Calculated properties

- BiSbS3 (Cm), sheet, 1 layer: r2SCAN (remark: doubtful) electron affinity 4.96 eV
- CdPbSSe (R3m), (11-20) surface, 4.1 Å film: HSE06@PBE electron affinity 3.02 eV